Simulation summary

When a Ga atom (bonded to 5 O at 1.88 to 2.00 Å) in amorphous InGaZnO4 (defect-free, quenched sample 6) is calculated with r2SCAN (remark: such values missed their lab check; a learned potential made the glass), the quadrupole coupling C_Q of ⁷¹Ga is 16.6 MHz and the field-gradient asymmetry η is 0.62.